## tetragonal Hf1 Ir4 Ti1 Zn2 (P4/mmm), ordering with P4/mmm symmetry, 33% of pairs unlike
PET-OMat-S (machine-learned potential) results
volume: 15.1 Å³ per atom

## PbBiSbB2O7 (R3)
SCAN results
remark: doubtful: it includes the strain energy of another functional's geometry
energy of formation: -1.84 eV per atom

## orthorhombic Ni1 Rh1 V2 (Cmcm), +1% [100] uniaxial strain
DFT (r2SCAN) results
lattice constant a: 5.894 Å
lattice constant b: 6.437 Å
lattice constant c: 5.343 Å
density: 8.633 g/cm³
mean distance to the nearest neighbour: 2.474 Å
shortest distance from V to its first shell of neighbours: 2.371 Å

## tetragonal Al4 Co1 Pd3 Sr2 (P-4m2)
DFT (PBEsol) results
density of states within about 0.2 eV of the Fermi level: 0.640 states/eV per atom
spin polarisation near the Fermi level: 8.80 %

## orthorhombic B2 Fe1 Pd1 (Imma), alternating spin-up and spin-down (100) planes
DFT (r2SCAN) results
net moment: 0.00 μB per atom

## monoclinic barium bismuthate (C2/m), under 6 GPa
HISS results
calculated band gap: 1.52 eV

## Zr3O (R-3c), +2.25% uniaxial strain along [11-20], other dimensions held
DFT (r2SCAN) results
mean distance to the nearest neighbour: 2.276 Å
shortest distance from O to its first shell of neighbours: 2.263 Å
longest distance from O to its first shell of neighbours: 2.301 Å

## C7H8O2Te (P-1), -1.5% uniaxial strain along [010]
HSE06+D3 results
lattice constant a: 7.929 Å
lattice constant b: 7.901 Å
lattice constant c: 8.093 Å
density: 2.120 g/cm³
mean distance to the nearest neighbour: 1.201 Å
shortest distance from O to its first shell of neighbours: 1.236 Å

## MnTe2 (Fd-3m)
DFT (r2SCAN) results
remark: doubtful: differences from other cells or methods may come from unequal k-meshes, smearings or other settings
spin polarisation near the Fermi level: 60.24 %

## orthorhombic B2 Co1 Mn1 (Pmc2_1), under 6 GPa
HISS results
calculated band gap: 0.00 eV

## orthorhombic strontium gallate (SrGa2O4) (Pnma), keeping the CaGa2O4 lattice
GW (G₀W₀@PBE) results
calculated band gap: 5.22 eV
lab value: unstrained SrGa2O4 (phase not stated): optical gap 4.7 eV (optical absorption)

## Mn5Ga (Cmmm), -0.5% biaxial strain in the (001) plane
MACE-MPA-0 (machine-learned potential) results
remark: doubtful: it relaxed to a cell whose proportions differ from the given one's by over 8%
volume: 11.8 Å³ per atom

## cubic Cr4 In1 Ni1 Se8 (F-43m), +0.75% [001] uniaxial strain
hybrid DFT (HSE06) results
remark: doubtful
net moment: 0.78 μB per atom

## trigonal C3 Mo1 Ta1 Ti1 (P3m1), under 8 GPa
DFT (r2SCAN) results
density of states within about 0.2 eV of the Fermi level: 0.374 states/eV per atom

## Cd2AlO4 (I4/mmm)
SevenNet-l3i5 (machine-learned potential) results
lowest optical phonon at the zone centre (negative if imaginary): -83.33 cm⁻¹

## L12 PdCu3 (Pm-3m)
r2SCAN+rVV10 results
calculated band gap: 0.00 eV
lab value: PdCu3 (Fm-3m): band gap 0 eV (a metal, no gap)